Calculations on the reaction Zn(Me-amd)* → Zn* + Me-amd* on Ni(111) (Me-amd: N,N'-dimethylacetamidinate) with rev-vdW-DF2 yield a breaking Zn-N bond distance at the TS of 2.45 angstrom, a magnitude of the TS imaginary frequency with the slab atoms held fixed of 68 cm-1, a Bader charge on the adsorbate in the transition state (net) of -0.32 e and a ZPE(TS) − ZPE(reactant state) of -0.05 eV.